- H_i near the Al2O3/Al0.25Ga0.75N(0001) interface, 1.2 Å inside the amorphous Al2O3 from interface 1, where it meets the Ga face (0001) of Al0.25Ga0.75N, charge +1 geometry bonded to 1 O, charge -1 geometry bonded to 1 Al: HISS (remark: one site in one model; shallow levels aren't counted; its depth differs with its charge) most stable defect charge state with the Fermi energy at the valence-band maximum of Al0.25Ga0.75N 1 e, q(E_F = E_CBM), Al0.25Ga0.75N -1 e
- Si2=N• dangling bond near the Si3N4/polar Al0.25Ga0.75N interfaces, 3.3 Å into the amorphous Si3N4 from interface 1, the metal face, (0001), of Al0.25Ga0.75N against Si3N4: r2SCAN (remark: one site in one model; shallow levels aren't counted; the defect moves or rebonds away from this site) most stable defect charge state with the Fermi energy at the valence-band maximum of Al0.25Ga0.75N 0.00 e, q(E_F = E_CBM), Al0.25Ga0.75N -1 e